DFT-r2SCAN gives P trapped at a vacancy of Si in Mo3Si in Pm-3n (P next to 12 Mo) a minimum P-Mo distance of 2.73 Å and a P offset from the closest perfect-lattice Si position (a vacancy) of 0.00 Å. r2SCAN+rVV10 predicts that a freestanding (100)-oriented Hf0.5Zr0.5O2 thin film 6 cation layers thick, cut from the ferroelectric orthorhombic Pca2_1 phase (polar axis c, Hf and Zr in alternate planes, 1×2 cell, bare, doped with 1 N for O and 1 F for O per 51 Å² cell, dopants in the outermost cation layer at the face with the lower vacuum level before doping) (remark: this method missed its lab check; the doped film is only metastable; the doped film is only metastable with the dopants in the middle) has an E_seg relative to the film center (negative favors segregation) of -0.832 eV per N. r2SCAN+rVV10 predicts that a free-standing (01-11) film of 6 cation layers cut from hexagonal (P-3m1) La2O3 (indexed on a 3.9 × 3.9 × 6.1 Å cell, 2×1 cell, with 2 × (O added as a peroxide) on each face per 55 Å² cell) (remark: not checked against measurements) has a mean d(M–O_3c) at the surface of 2.31 Å, an avg. Bader charge of surface O (CN = 3) of -1.35 e, a mean d(M–O_4c) at the surface of 2.37 Å, an avg. Bader charge of surface O (CN = 4) of -1.36 e, a ⟨d⟩ of peroxide O bound to 2 cations, surface of 2.54 Å and a mean net atomic charge (Bader) of peroxo O with 2 cation nearest neighbours at the surface of -0.70 e. r2SCAN ΔSCF on r2SCAN+rVV10 geometries predicts that a C atom (bonded to O and 2 C, and to Pd of the surface; C-O 1.35 Å, C-C 1.43 to 1.52 Å, C-surface Pd 2.16 Å) of intact adsorbed hexafluoroacetylacetone (enol) on clean Pd(111) surface (at a coverage of 0.95/nm²) (remark: not checked against measurements) has a core-level C 1s binding-energy shift (relative to C bonded to O and 2 C in gaseous Hhfac, 1.31, 1.36 and 1.52 Å from its heavy neighbours, after adding the adsorbate-free surface's work function) of -3.12 eV, an initial-state part of the C 1s shift (relative to C bonded to O and 2 C in gaseous Hhfac, 1.31, 1.36 and 1.52 Å from its heavy neighbours, after adding the adsorbate-free surface's work function) of 0.04 eV and a final-state (screening) part of the C 1s shift (relative to C bonded to O and 2 C in gaseous Hhfac, 1.31, 1.36 and 1.52 Å from its heavy neighbours, after adding the adsorbate-free surface's work function) of -3.16 eV. ωB97M-V/C-PCM//B3LYP-D4 predicts that the solution-phase oxidation by HO2⁻ of the Si–Ge linkage in SiH2(GeH3)–GeH3 (a cluster mimicking SiGe, with water as solvent) (multistep oxidation in 1 M etchant with 6 extra explicit solvent waters) (remark: this method missed its lab check; the change with temperature is unreliable; ωB97M-V's barriers for Ge and SiGe are far above those from measured etch rates) has a log10(k_Eyring/s⁻¹) per bond at 80 °C with 1 mol/L etchant of 4.1. r2SCAN ΔSCF gives an O atom (of a hydroxyl; neighbours In at 2.20 Å (which has 5 O), In at 2.22 Å (5 O), In at 2.40 Å (6 O); H at 1.003 Å; 1.0 Å from the defect) at interstitial H (charge +1; as a hydroxyl; nearest metals In at 2.6 Å, Ga at 2.7 Å, In at 2.7 Å, In at 2.8 Å and In at 2.8 Å) in a-InGaZnO (In:Ga:Zn = 3:1:1) (remark: a learned potential made the glass; without the cell's charged background, about 0.2 eV higher per unit of positive charge) an O 1s core-level binding energy shift relative to the O average in the defect-free film of 1.00 eV. PBEsol on HSE06 geometries predicts that a P substitutional on N next to interstitial Be in alpha-gallium nitride (charge +1, spin 1/2, about Cs symmetry, nucleus: N with 4 Ga at 1.93 to 1.95 Å, 2.89 Å from the atom with the most spin) (remark: this charge is never the stable one) has an isotropic hyperfine parameter A_iso of ¹⁴N of 44.8 MHz, a ¹⁴N anisotropic hyperfine constant b (A∥ = a + 2b) of 2.18 MHz, a ¹⁴N nuclear quadrupole coupling constant of 0.06 MHz and a net spin within the atom's Voronoi cell of 0.060 electrons. B3LYP-D4/C-PCM gives transition state 1 in the aqueous-phase Hf–O scission of the HfO2 model cluster HfF3-OHf(OH)3 by H3PO4 (3 further explicit waters, etchant at 1 mol/L, a path on which the metal first binds the new group; at this point: Hf-O forms) an interatomic distance r(Hf-O) for the bond to the departing group of 1.956 Å, an imaginary-mode frequency νi (magnitude) of 68 1/cm, a forming Hf–O bond distance of 3.209 Å and an angle between the incoming and leaving groups at the reaction center of 71 deg. transition-state theory on HSE06-D3(BJ)//r2SCAN+rVV10 predicts that the reaction Sn-O-H* + GaMe3 → Sn-O-GaMe2* + CH4 (next cycle's ligand exchange; following O-H* + SnCl4 → O-SnCl3* + HCl and then O-SnCl3* + H2O → O-SnCl2(OH)* + HCl and then O-SnCl2(OH)* + H2O → O-SnCl(OH)2* + HCl and then O-SnCl(OH)2* + H2O → O-Sn(OH)3* + HCl; the grafted Sn is bonded to one O and one OH of the surface) on α-cristobalite SiO2(101) with 4.9 single silanols per nm² (1.63 nm² cell) (remark: r2SCAN+rVV10 missed its lab check on barriers; the starting surface has a lower form) has a log10 of the first-order rate constant in s⁻¹ for barrier crossing from the adsorbed state at 300 °C of 5.8 and a log10 of the first-order rate constant in s⁻¹ for barrier crossing from the adsorbed state at 400 °C of 6.7. DFT-HSE06 gives interstitial W in C-type scandium oxide a minimum W–O interatomic distance in charge state +6 of 1.88 Å, a minimum W–O interatomic distance in charge state +5 of 1.93 Å, a minimum W–O interatomic distance in charge state +4 of 1.97 Å, a minimum W–O interatomic distance in charge state +3 of 2.07 Å, a minimum W–O interatomic distance in charge state +2 of 2.10 Å and a minimum W–O interatomic distance in charge state +1 of 2.15 Å. PBEsol ΔSCF on r2SCAN+rVV10 geometries predicts that a surface Ti atom (bonded to 5 N, and to O of the adsorbate; 0.1 Å above the adsorbate-free surface's top heavy atom; one of 2 alike) beside intact adsorbed SO2 on clean (100)-oriented TiN surface (at a coverage of 0.86/nm²) (remark: its lab check passed, but had no case like this) has a ΔBE(Ti 2p3/2) vs. the substrate peak of 0.49 eV. DFT-r2SCAN gives hafnium carbide in Fm-3m, cubic (pure shear stress on the (001) plane in the [110] direction) a volumetric strain at a shear strain of 21% of 0.0 %, a volumetric strain at a shear strain of 24.5% of 0.3 %, a volumetric strain at a shear strain of 28% of 0.7 % and a volumetric strain at a shear strain of 31.5% of 1.3 %. DFT-r2SCAN gives argon trapped by the rhodium vacancy in rhodium aluminide in Pm-3m, cubic (Ar coordinated by 8 Al and 6 Rh) a minimum Ar-Al distance of 2.68 Å, a minimum Ar-Rh distance of 3.06 Å and an Ar offset from the closest perfect-lattice Rh position (a vacancy) of 0.00 Å. DFT-r2SCAN gives an O atom (bonded to 4 In; 2.67 Å from the defect) at interstitial H (charge -1; as H on metal; nearest metals Zn at 1.6 Å, In at 2.4 Å, Ga at 2.9 Å, In at 3.0 Å and In at 3.0 Å) in a-InGaZnO (In:Ga:Zn = 4:1:1) (remark: such values missed their lab check; a learned potential made the glass; usually not the lowest form at this charge) a C_Q(¹⁷O) of 2.34 MHz and an asymmetry ηQ of the quadrupole coupling tensor of 0.72. r2SCAN+rVV10 predicts that single In atom on freestanding 1T-HfSe2 monolayer with two Se vacancies at nearest sites on opposite faces (adsorbed state, relaxed) has a minimum In–Se distance of 3.22 Å. DFT-r2SCAN predicts that an extra Ir atom in amorphous HfO2 (charge 0, mean over cells) (remark: a learned potential made the glass) has a host strain energy at the start of the migration path of 0.98 eV.